At the HSE06 (relaxed in HSE06) level, an interstitial O2 molecule in amorphous InGaZnO4 (mean over sites beside voids) (remark: a learned potential made the glass; not checked against measurements, and a related check on crystals missed) shows a transition level ε(0/2−) measured down from the CBM of 0.63 eV and a transition level ε(0/−) measured down from the CBM of 0.79 eV.